First-principles data

| Formula | Case | Theory | Remark | Result |
|---|---|---|---|---|
| adsorbate-free Mo(110) | surface Mo atom (bonded to 10 Mo, and to F and S of the adsorbate; level with the adsorbate-free surface's top heavy atom; one of 3 alike) beside reacted SF6 (split into S (on Mo) and 6 × F (on Mo)), 0.89 nm⁻² coverage | RPBE ΔSCF on r2SCAN+rVV10 geometries | its lab check passed, but had no case like this; other products may be lower | Mo 3d5/2 binding energy (referenced to the Fermi level, calibrated to one measured line) 227.91 eV; Mo 3d5/2 BE shift from the substrate signal 0.02 eV |
| clean cubic TaN(100) in a distorted geometry | Mo atom (bonded to 2 O and 2 Cl, and to N of the surface) of intact adsorbed MoO2Cl2, 0.65 nm⁻² coverage | RPBE ΔSCF on r2SCAN+rVV10 geometries | its lab check passed, but had no case like this; the thin slab distorts; the surface is metastable, as it has a lower form; the slab is probably too thin, so it may be 0.4 eV off; its calibration, in a metal, may not carry over; less sure for a transition metal in a compound | Mo 3d5/2 binding energy (referenced to the Fermi level, calibrated to one measured line) 228.59 eV |
| monoclinic HfO2(010) between Mo(110) electrodes with 5.6 more O per nm² | Mo atom (bonded to 2 O at 2.04 to 2.22 Å and 8 Mo at 2.58 to 3.25 Å; in the electrode's outer plane) in a stack | PBEsol ΔSCF on r2SCAN geometries | atoms' shifts narrowly missed their lab check; one small model of the interface | Mo 3d5/2 binding energy relative to the Fermi level, calibrated to one measured line 228.36 eV; shift in Mo 3d binding energy from its average over the electrode's interior molybdenum atoms 0.18 eV; Mo 3d core-level shift in the initial-state approximation, referenced to the mean line inside the electrode 0.33 eV; final-state component of the Mo 3d CLS (vs. mean line in the electrode interior) -0.15 eV |
| amorphous SiO2 bearing 4.1 OH groups per square nanometer | Mo atom (bonded to O and 4 Cl, and to O of the surface) of intact adsorbed MoOCl4, 0.69 nm⁻² coverage | r2SCAN ΔSCF on r2SCAN+rVV10 geometries | its lab check passed, but had no case like this; one small patch, and a learned potential made the glass; the surface is metastable, as it has a lower form; its calibration, in a metal, may not carry over; less sure, as electrons probably drifted into a level that the hole pulls down; functionals disagree widely; less sure for a transition metal in a compound | Mo 3d5/2 binding energy (referenced to the vacuum level of the adsorbate-free surface, calibrated to one measured line) 239.20 eV |
| adsorbate-free Cu(111) | Mo atom (bonded to 6 F) of intact adsorbed MoF6, 1.14 nm⁻² coverage | r2SCAN ΔSCF on r2SCAN+rVV10 geometries | its lab check passed, but had no case like this; its calibration, in a metal, may not carry over; about the mean of a spin-split line; less sure for a transition metal in a compound | Mo 3d5/2 binding energy (referenced to the Fermi level, calibrated to one measured line) 229.99 eV |
| Si(100)-(2×1) with every dimer capped by one OH and one H, the OH groups aligned on one side of the row | Mo atom (in ClMoO2; bonded to 2 O and Cl, and to O of the surface) of the adsorbed product of the step O-H* + MoO2Cl2 → O-MoO2Cl* + HCl, 0.85 nm⁻² coverage | r2SCAN ΔSCF on r2SCAN+rVV10 geometries | its lab check passed, but had no case like this; its calibration, in a metal, may not carry over; the product may have lower forms; less sure, as electrons probably drifted into a level that the hole pulls down; functionals disagree widely; less sure for a transition metal in a compound | Mo 3d5/2 binding energy (referenced to the vacuum level of the adsorbate-free surface, calibrated to one measured line) 236.22 eV |
| Ir(111), with a quarter layer of O in fcc hollows (2×2) | Mo atom (in C5MoO5; bonded to 3 C and 2 O, and to 3 Ir of the surface) of reacted Mo(CO)6 (split into C5MoO5 (on Ir and O) and CO (on Ir)), coverage 0.98 per nm² | RPBE ΔSCF on r2SCAN+rVV10 geometries | its lab check passed, but had no case like this; its calibration, in a metal, may not carry over; other products may be lower; less sure for a transition metal in a compound | Mo 3d5/2 binding energy (referenced to the Fermi level, calibrated to one measured line) 228.23 eV |
| clean C54-TiSi2(001) | Mo atom (bonded to 6 F, and to 2 Si of the surface) of intact adsorbed MoF6, 0.64 nm⁻² coverage | r2SCAN ΔSCF on r2SCAN+rVV10 geometries | its lab check passed, but had no case like this; the thin slab distorts; the surface is metastable, as it has a lower form; partly dissociated, with a bond stretched by over 18%; its calibration, in a metal, may not carry over; at best metastable, as a reacted form is lower; a bond of the surface opens; less sure for a transition metal in a compound | Mo 3d5/2 binding energy (referenced to the Fermi level, calibrated to one measured line) 229.13 eV |
| gaseous bis(tert-butylimido)bis(dimethylamido)molybdenum (Mo(NtBu)2(NMe2)2) | Mo atom (bonded to 4 N), isolated gas-phase molecule | RPBE ΔSCF on r2SCAN+rVV10 geometries | its lab check passed, but lacked some of these elements; its calibration, in a metal, may not carry over; less sure for a transition metal in a compound | Mo 3d5/2 BE (vs. E_vac, one-point calibration to experiment) 234.87 eV |